1. tetragonal SnO, K-vacancy pair (K_Sn–V_O), charge +1, atom: Sn with 4 O at 2.14 to 2.50 Å, 4.4 Å from the defect: r2SCAN ΔSCF (remark: such values missed their lab check, which had only other elements) core-level Sn 3d binding-energy shift (relative to the perfect crystal) 0.24 eV, initial-state part of the Sn 3d shift (relative to the perfect crystal) 0.26 eV, final-state (screening) part of the Sn 3d shift (relative to the perfect crystal) -0.02 eV
2. baddeleyite-type HfO2, Sn-Ti pair (Sn_Hf–Ti_Hf), charge 0, atom: Sn with 7 O at 2.02 to 2.44 Å, part of the defect: HSE06 ΔSCF on r2SCAN geometries (remark: such values missed their lab check, which had only other elements) core-level Sn 3d binding-energy shift (relative to Sn on Hf's site at charge 0) 0.00 eV
3. Ge-I, S-Sn pair (S_Ge–Sn_Ge), at the measured lattice, charge +2, atom: Sn with 3 Ge at 2.59 Å and 1 S at 2.65 Å, part of the defect: HSE06 ΔSCF on r2SCAN geometries (remark: such values missed their lab check, which had only other elements; one k-point can split like atoms by about 0.3 eV) core-level Sn 3d binding-energy shift (relative to Sn on Ge's site at charge 0) 1.10 eV
4. hexagonal GaN, Cd-Sn pair (Cd_Ga–Sn_Ga), charge 0, atom: Sn with 4 N at 2.01 to 2.05 Å, part of the defect: PBEsol ΔSCF on r2SCAN geometries (remark: such values missed their lab check, which had only other elements) core-level Sn 3d binding-energy shift (relative to Sn on Ga's site at charge +1) -0.49 eV